Computed values

Task: estimate the PET-OMAD-S (machine-learned potential) result for La1 Pt1 Si3 (#107) (on the lattice of LaPtGe3) (remark: without LO-TO splitting).
Answer: top zone-centre optical mode 325 1/cm

Q: What does rev-vdW-DF2 give for Ba2 S3 Sn1 (#15)?
A: The directionally averaged hole effective mass (harmonic mean) is 0.869 m₀.

Task: estimate the HSE result for Mg2Zn3S5 (Imm2).
Answer: computed energy gap 3.71 eV

Task: estimate the SevenNet-l3i5 (machine-learned potential) result for Au1 Cu1 K2 S2 (#12).
Answer: formation energy from the elements -0.77 eV per atom

Q: What does optB88-vdW give for Ni1 Rh1 Ru1 (#107)?
A: The volume is 13.1 Å3/atom.

Q: What does GGA-PBEsol give for Li2O (P42/mnm) (-1.5% uniaxial strain along [100])?
A: The energy relative to the unstrained structure is 0.068 meV atom⁻¹ and the uniaxial stress (+ tensile, − compressive) is -0.141 GPa.

Task: estimate the PET-OMat-S (machine-learned potential) result for Sn4HgPbS2Te4 (Cm).
Answer: bulk modulus K 16 GPa

Task: estimate the r²SCAN+SOC result for Cu1 In1 Sc1 (#194).
Answer: volume 18.7 Å3/atom

Q: What does GGA-PBEsol give for Al2 Ga1 N3 (#119) (+2.4% uniaxial strain along [100])?
A: The lowest zone-center optical phonon frequency (negative if imaginary) is 212.9 1/cm, the Tr(κL)/3 at 300 K is 107.7 W/(m K), the lattice contribution to the thermal conductivity normal to the c axis at 300 K is 126.6 W/(m K) and the average lattice thermal conductivity of the isotopically pure crystal at 300 K is 112.2 W/(m K).

Q: What does HSE give for ordered Mg0.4Zn0.2Cd0.4S0.4Te0.6 (#8) (remark: doubtful: it includes the strain energy of another functional's geometry)?
A: The ΔH_mix relative to Mg2Cd3S2Te3 (Imm2) and Mg2Zn3S2Te3 (Imm2) is 6.609 meV atom⁻¹.

Task: estimate the SevenNet-0 (machine-learned potential) result for ordered Zr0.5Ti1.5NS (#156).
Answer: formation energy from the elements -1.58 eV per atom

Q: What does HISS give for C2 Hf1 Nb2 (#12)?
A: The volume is 13.6 Å3/atom.

Task: estimate the HSE result for As1 O5 Ta1 (#85).
Answer: computed energy gap 5.34 eV

Q: What does HSE give for La1 Sr1 (#187)?
A: The mean density of states in a window of roughly ±0.2 eV centred on EF is 1.410 states/eV per atom and the avg. Fermi velocity vF is 2.549 10⁵ m/s.

Task: estimate the r²SCAN+D3(BJ) result for rubidium hexachlorozirconate (#148) (+3.6% biaxial strain in the (11-20) plane, other dimensions held).
Answer: mean nearest-neighbour (NN) spacing 2.713 Å, shortest bond length from Zr to its first coordination sphere 2.473 Å and distance from Zr to its farthest first-shell neighbor 2.481 Å

Task: estimate the LDA result for Ag4 Ca1 Zn1 (#216).
Answer: formation energy from the elements -0.12 eV per atom

Task: estimate the HSE result for Ba1 Mg1 Mo1 O6 Sr1 (#216).
Answer: volume 12.7 Å3/atom

Task: estimate the rVV10 result for Br3 Cl1 Cs1 O1 V1 (#1).
Answer: G_Hill 5.64 GPa, aggregate Young's modulus Y (VRH) 14.81 GPa, Poisson's ratio (Voigt–Reuss–Hill average) 0.312, longitudinal wave velocity of the polycrystalline aggregate 2.294 km s⁻¹ and polycrystalline transverse sound velocity 1.199 km s⁻¹

Q: What does G0W0+BSE give for CaY2TiO6 (R3)?
A: The Eb (lowest direct exciton) is 1.193 eV, the energy of the lowest optically active exciton is 5.294 eV and the 589 nm refractive index with excitonic contributions included is 2.045.

Task: estimate the r²SCAN result for B3 In1 P2 Sb2 (#5).
Answer: formation energy from the elements 0.16 eV per atom

Task: estimate the r²SCAN result for Mo1 Ni5 (#65).
Answer: crystallographic density Dx 9.621 g/cm³, mean nearest-neighbour (NN) spacing 2.483 Å, lattice constant a 3.566 Å, lattice parameter b 10.54 Å, cell parameter along the c axis 3.577 Å and mean bond length between the Mo site and its 12 nearest neighbours 2.509 Å

Q: What does r²SCAN give for As4 Mg5 Sr1 (#164)?
A: The computed energy gap is 1.48 eV.

Q: What does vdW-DF2 give for Ca3Fe2PbO9 (P-3m1)?
A: The magnetic moment is 0.39 μB per atom.

Q: What does GGA-PBEsol give for Heusler ScPt2In?
A: The bulk modulus K is 161 GPa.